Calculated properties

According to revTPSS, orthorhombic Ti2AuN [Cmcm] has a net moment of 0.00 μB/atom.
At the r2SCAN+rVV10 level, monoclinic barium carbodiimide (BaCN2) [C2/m] shows a net moment of 0.00 μB/atom.
At the r²SCAN level, Cu5In2Al3O10 [C2/m] shows a net moment of 0.00 μB/atom.
At the HSEsol level, C49 TiSi2 [Cmcm] shows a net moment of 0.00 μB/atom.
At the r²SCAN level, rhombohedral LiMoN2 [R3m] (remark: the magnetic order is undecided) shows a net moment of 0.08 μB/atom.
At the HSE06+D3 level, AgI [Pnma] shows a net moment of 0.00 μB/atom.
According to r2SCAN+rVV10, cubic Be4PoTe3 [P-43m] has a net moment of 0.00 μB/atom.
At the r2SCAN+rVV10 level, triclinic (CO2)5(BCl3) [P1] shows a net moment of 0.00 μB/atom.
According to r2SCANh, AgMg23W7TcO48 [P1] has a net moment of 0.00 μB/atom.
At the r²SCAN level, orthorhombic TiW2B4 [Immm] shows a net moment of 0.00 μB/atom.
According to r²SCAN, Ba3Hf2O7 [I4/mmm] has a net moment of 0.00 μB/atom.
According to r²SCAN, trigonal Na5TlC12(BH4)2 [P-3m1] has a net moment of 0.00 μB/atom.
At the r²SCAN level, monoclinic Hf2SbN2 [C2/m] shows a net moment of 0.00 μB/atom.
At the GGA-PBEsol level, monoclinic lead(II) metavanadate (PbV2O6) [C2/m] shows a net moment of 0.00 μB/atom.
At the r²SCAN level, tetragonal PdAu6Cd [I4/mmm] shows a net moment of 0.00 μB/atom.
According to HSEsol, LaSbS3 [R3c] has a net moment of 0.00 μB/atom.
According to r2SCAN+U+rVV10, triclinic Tl23Cu8RuBr48 [P-1] (remark: the magnetic order is undecided) has a net moment of 0.02 μB/atom.
According to GGA-PBEsol, Ti5N6 [Cmme] has a net moment of 0.00 μB/atom.
At the r2SCAN+U level, monoclinic TiW2O5(PO4)2 [P21] shows a net moment of 0.00 μB/atom.
At the r²SCAN level, trigonal Lu4Co7Ga [P-3m1] shows a net moment of 0.78 μB/atom.
According to r2SCAN+rVV10, Bi2GaZrVO9 [P1] has a net moment of 0.00 μB/atom.
At the r2SCAN+rVV10 level, cubic RaNbO3 [Pm-3m] shows a net moment of 0.00 μB/atom.
At the r²SCAN level, monoclinic Zr5Ir3Au7 [Cm] shows a net moment of 0.00 μB/atom.
According to HSE, orthorhombic CsZnScSe3 [Cmcm] has a net moment of 0.00 μB/atom.
According to PBE0, orthorhombic BaSc2O4 [Cmcm] has a net moment of 0.00 μB/atom.
At the GGA-PBEsol level, cubic Na2Ca2(SO4)3 [I213] shows a net moment of 0.00 μB/atom.
At the PBE0 level, Li2Ca11Mg21Ge2O36 [P3m1] shows a net moment of 0.00 μB/atom.
At the r2SCAN+U level, ZnV2TeO8 [P21/c] shows a net moment of 0.00 μB/atom.
According to r²SCAN, orthorhombic Sr2LaMoO5N [Cmc21] has a net moment of 0.00 μB/atom.
At the GGA-PBEsol level, orthorhombic Ho2Pt [Pnma] (remark: 4f moments left out) shows a net moment of 0.00 μB/atom.
At the HSE level, orthorhombic Ho2MgGeO6 [Pmc21] (remark: 4f moments left out) shows a net moment of 0.00 μB/atom.
According to r2SCAN+D4, bayerite ATH has a net moment of 0.00 μB/atom.